DFT results

PBEsol predicts that Pt₄CuAl₃ [P4/mmm] has a density of electronic states g(E) within roughly 0.2 eV on either side of the Fermi level of 0.264 states/eV per atom.
HSE06 gives TiTa₂Al₂ [P4/mbm] (remark: without LO-TO splitting) a highest optical phonon frequency at Γ of 482 1/cm.
PBEsol gives ScPt₂Al [P6₃/mmc] a B_0 of 165 GPa.
HLE17 gives Cd4Zn2SeS3Te2 [C2] (-4.5% biaxial strain in the (001) plane) a calculated E_g (direct) of 1.465 eV.
GFN1-xTB (tight binding) predicts that GaAl₂As₃ [Immm] (remark: without LO-TO splitting) has a highest optical phonon frequency at Γ of 240 1/cm.
PBEsol predicts that Cs₂AgCl₇ [I4/mmm] has a conduction-band effective mass of 0.42 mₑ.
Experimentally, FeGe2 (I4/mcm) has an ordered moment of 1 μB (for Fe, 4.2 K, approximate). AM05 predicts that FeGe2 [I4/mcm] has a density of electronic states g(E) within roughly 0.2 eV on either side of the Fermi level of 0.506 states/eV per atom, a degree of spin polarisation around E_F of -18.58 % and a maximum atom-resolved spin moment of 1.358 μ_B.
GW (G0W0 from r2SCAN) gives SrCa₂SSe₂ [Immm] (-2.4% biaxial strain in the (001) plane) a calculated band gap of 3.55 eV.
r2SCAN predicts that Hf₃Nb₅Ru₄ [I4/mmm] (+1% uniaxial strain along [001]) has a ⟨ε_⊥⟩ of -0.336 %.
r2SCAN+D3(BJ) predicts that In₂Ge₂O₇ (indium germanate) [P2₁/c] has a ΔH_f of -1.86 eV atom⁻¹.
r2SCAN gives Ge₃S₂Se [C2/c] a ΔH_f of -0.14 eV atom⁻¹.
WC gives SrHfAu₂ [P4/mmm] (remark: doubtful) an average v_F of 3.781 10⁵ m/s.
PET-MAD-S 1.6 (machine-learned potential) gives CsLi2F3 [Immm] a ΔH_f of -3.04 eV atom⁻¹.
LDA gives BaGeF₆ (barium hexafluorogermanate) [R3̄] (remark: doubtful: it includes the strain energy of another functional's geometry) a ΔH_f of -3.26 eV atom⁻¹.
MS2 gives Na₂BrF [P4/mmm] (remark: doubtful: it includes the strain energy of another functional's geometry) an enthalpy of mixing ΔH_mix from the Fm3̄m end members NaF and NaBr of 212.8 meV per atom.
HSE06 gives KHSe [Ama2] a calculated E_g (direct) of 3.721 eV.
HSE06 predicts that HfTa₂NbC₄ [P4/mmm] (remark: doubtful: it includes the strain energy of another functional's geometry) has a ΔH_f of -0.82 eV atom⁻¹.
HSE06 gives IrSnS [P21/c] a ΔH_f of -0.56 eV atom⁻¹.
r2SCAN gives K₃Sc₃Se₂STe₃ [Cm] an ε_s of 14.3.
r2SCAN+D3(BJ) gives Na₂TlNbO₄ [I4̄2m] (-1% biaxial strain in the (001) plane) (remark: without LO-TO splitting) a highest optical phonon frequency at Γ of 812 1/cm.
r2SCAN gives Mg₄Sc₄ZnNi [Cmmm] a calculated band gap of 0.00 eV.
DD-PBE0 gives KNaNb₂O₆ (potassium sodium niobate) [Pm] (-2.25% biaxial strain in the (001) plane) a calculated E_g (direct) of 4.659 eV.
r2SCANh predicts that Pb₃SiO₈ [Cmmm] (on the lattice of Sn3SiO8) has a calculated band gap of 1.44 eV.
PBEsol gives ordered In₀.₈Ga₀.₂Sb [R3m] a lowest zone-center optical phonon frequency (negative if imaginary) of 25.18 1/cm.
r2SCAN predicts that AgSn₂Sb [R3m] has an atomic volume of 26.9 Å^3/atom.
PBEsol predicts that CaZn4 [I4/mmm] has a lowest zone-center optical phonon frequency (negative if imaginary) of 80.32 1/cm.
WC predicts that CsK₂BiF₆ [R3] (at 3 GPa) has a calculated E_g (direct) of 4.865 eV.
r2SCAN predicts that SnPbSi₂O₈ [C2/m] has a mean bond length between the Pb site and its 6 nearest neighbours of 2.128 Å.
r2SCAN predicts that Cs2Al2SeS3 [Pm] has a mean interatomic distance between sulfur and its 2 nearest neighbouring atoms of 2.257 Å and a mean interatomic distance between selenium and its 2 nearest neighbouring atoms of 2.392 Å.
As measured, MgO (Fm-3m) has a band gap of 7.77 eV. HISS predicts that MgO (magnesium oxide) [R3m] has a calculated band gap of 6.25 eV.
N12 gives HfCuGaAl [Pmmm] a lowest zone-center optical phonon frequency (negative if imaginary) of 97.77 1/cm.
r2SCAN gives YAlIn₂F₈ [P1̄] an ε_∞ (isotropic average) of 3.046 and an orientationally averaged refractive index in the long-wavelength limit of 1.745.